* Cd2 Mg1 O5 Zn2 (R3m), -2% (10-10) biaxial strain: HSE lattice strain Δd/d_0 of the (10-10) planes 2.317 %
* Mg2Sn2P3As (C2), +1.5% biaxial strain in the (001) plane: r²SCAN lowest zone-centre optic mode frequency (negative when imaginary) 84.06 cm^-1